## Fe3Pt5Co2 [No. 10]
EAM (force field) results
shear modulus (Hill average): 60.78 GPa
Young's modulus (Hill average): 167.1 GPa
highest zone-centre vibration of the computed cell: 238.3 cm⁻¹
Poisson's ratio (Hill average): 0.375
longitudinal speed of sound in a polycrystal: 4.314 km/s
transverse speed of sound in a polycrystal: 1.931 km/s

## Au3Ag8(100) [No. 12], 4.4 Å thick
r²SCAN+SOC results
remark: doubtful
density of states within about 0.2 eV of the Fermi level: 0.304 states/eV per atom